Computed values

| formula | space group | case | functional | result | measured |
|---|---|---|---|---|---|
| orthorhombic Al1 In3 N2 Sb2 | Pmm2 | uniaxial strain ∥ [010]: -0.8% | GGA-PBEsol | a-axis lattice constant 3.299 angstrom; cell parameter along the b axis 4.255 angstrom; cell parameter along the c axis 12.47 angstrom; crystallographic density D_x 6.099 g/cm³; mean nearest-neighbor separation 2.265 angstrom; shortest bond length from Sb to its first coordination sphere 2.696 angstrom | - |
| cubic Mg4 N4 V1 | P-43m | NM calculation | GGA-PBEsol | a-axis lattice constant 4.770 angstrom; crystallographic density D_x 3.123 g/cm³; mean nearest-neighbor separation 2.034 angstrom | - |
| CoNi2Ge6 | I4/mmm | +1% biaxial strain in the (001) plane | GGA-PBE | a-axis lattice constant 4.090 angstrom; cell parameter along the c axis 16.96 angstrom; crystallographic density D_x 7.162 g/cm³; mean nearest-neighbor separation 2.475 angstrom; shortest bond length from Ni to its first coordination sphere 2.482 angstrom; distance from Ni to its farthest first-shell neighbor 2.507 angstrom | - |
| rhombohedral Al5 V1 | R-3c | -1% biaxial strain parallel to (0001) | GGA-PBE | a-axis lattice constant 4.895 angstrom; cell parameter along the c axis 26.21 angstrom; crystallographic density D_x 3.404 g/cm³; mean nearest-neighbor separation 2.707 angstrom; shortest bond length from Al to its first coordination sphere 2.707 angstrom; distance from Al to its farthest first-shell neighbor 2.943 angstrom | - |
| monoclinic S1 Sb4 Se2 Te3 | Cm | -2% biaxial strain parallel to (001) | PBE+D3(BJ) | a-axis lattice constant 19.00 angstrom; cell parameter along the b axis 4.040 angstrom; cell parameter along the c axis 7.247 angstrom; crystallographic density D_x 6.365 g/cm³; mean nearest-neighbor separation 2.895 angstrom; shortest bond length from Se to its first coordination sphere 2.803 angstrom | - |
| trigonal Ag3 Al3 Cu4 | P3m1 | +1.5% biaxial strain parallel to (0001) | r²SCAN | a-axis lattice constant 2.843 angstrom; cell parameter along the c axis 20.93 angstrom; crystallographic density D_x 7.463 g/cm³; mean nearest-neighbor separation 2.611 angstrom; shortest bond length from Ag to its first coordination sphere 2.726 angstrom; distance from Ag to its farthest first-shell neighbor 2.843 angstrom | - |
| orthorhombic Al2 N4 Sc1 Y1 | Cmmm | - | GGA-PBE | a-axis lattice constant 6.330 angstrom; cell parameter along the b axis 8.935 angstrom; cell parameter along the c axis 3.162 angstrom; crystallographic density D_x 4.528 g/cm³; mean nearest-neighbor separation 2.209 angstrom | - |
| Ce2Cl3Br3 | Pm | - | GGA-PBE | a-axis lattice constant 7.681 angstrom; cell parameter along the b axis 4.312 angstrom; cell parameter along the c axis 7.976 angstrom; crystallographic density D_x 4.472 g/cm³; mean nearest-neighbor separation 2.963 angstrom; angle β between the conventional lattice vectors a and c 118.3 deg | - |
| rhombohedral Bi1 Fe2 O6 Ti1 | R3 | -2% biaxial strain parallel to (0001) | GGA-PBEsol | a-axis lattice constant 5.164 angstrom; cell parameter along the c axis 14.43 angstrom; crystallographic density D_x 6.946 g/cm³; mean nearest-neighbor separation 1.970 angstrom; shortest bond length from Fe to its first coordination sphere 1.937 angstrom; distance from Fe to its farthest first-shell neighbor 2.125 angstrom | - |
| monoclinic K2 Mn2 O3 | P21/c | -2.25% biaxial strain parallel to (100) | GGA-PBE | a-axis lattice constant 6.146 angstrom; cell parameter along the b axis 6.308 angstrom; cell parameter along the c axis 6.403 angstrom; crystallographic density D_x 3.450 g/cm³; mean nearest-neighbor separation 2.213 angstrom; shortest bond length from O to its first coordination sphere 2.014 angstrom | - |
| wurtzite ZnSe | P63mc | -1.5% biaxial strain parallel to (0001) | GGA-PBE | a-axis lattice constant 3.988 angstrom; cell parameter along the c axis 6.710 angstrom; crystallographic density D_x 5.188 g/cm³; mean nearest-neighbor separation 2.462 angstrom; shortest bond length from Zn to its first coordination sphere 2.462 angstrom; distance from Zn to its farthest first-shell neighbor 2.483 angstrom | unstrained ZnSe (wurtzite, P63mc): a = 3.98, c = 6.53 Å, density = 5.26 g/cm³ (300 K) |
| VAsCl | P3m1 | - | PBE+D3(BJ) | a-axis lattice constant 3.181 angstrom; cell parameter along the c axis 17.82 angstrom; crystallographic density D_x 5.145 g/cm³; mean nearest-neighbor separation 2.420 angstrom; shortest bond length from V to its first coordination sphere 2.380 angstrom; distance from V to its farthest first-shell neighbor 2.512 angstrom | - |